r2SCAN+rVV10 run on adsorbate-free AlN(10-10), reaction H2 → H* + H* (dissociative adsorption), in-plane supercell area 0.93 nm² (remark: not checked against measurements) finished: reactant adsorption energy (negative if bound) = -0.28 eV, reaction energy ΔE, separated reactants → product = -1.37 eV, E_rxn at the most stable site found (product vs. separated reactants) = -1.70 eV
r2SCAN+rVV10 run on perovskite SrHfO3 with 2 substitutional In_Hf and 1 V_O in 8 formula units, lowest-energy configuration found, zero stress, space group Pm (remark: not checked against measurements) finished: maximum O displacement from the ideal position = 0.59 angstrom
rev-vdW-DF2 run on NH2NH/Ru(10-15) precovered with p-cymene at a density of 0.6 nm⁻², 1.69 nm² cell, cymene: p-cymene (remark: this method missed its lab check on clean surfaces; the search may have missed a lower arrangement of the layer) finished: ΔEf [NH3(g)/H2(g) reference] = 0.27 eV
DFT (r2SCAN) run on titanium silicon carbide in P6_3/mmc, Li_Si (remark: not checked against measurements) finished: heat of solution of lithium (references: bulk Li and bulk Si) = 1.33 eV